formula  space group  case  method  result
Ni3Sn-type Ni3In  -  pressure: 16 GPa  DFT (LDA)  N(E) within ~0.2 eV of E_F 1.276 states/eV per atom; electron spin polarization in an energy window around E_F -13.56 %; maximum site-projected spin moment 0.080 Bohr magnetons
Cu6Sn  R-3m  +0.75% biaxial strain in the (10-10) plane  DFT-HSE06  N(E) within ~0.2 eV of E_F 0.223 states/eV per atom